Calculated properties

Q: What does HSE06 give for YLuNb2O8 (space group C2)?
A: The mean Y–neighbor distance (8 nearest neighbors) is 2.351 Å and the mean Lu–neighbor distance (8 nearest neighbors) is 2.332 Å.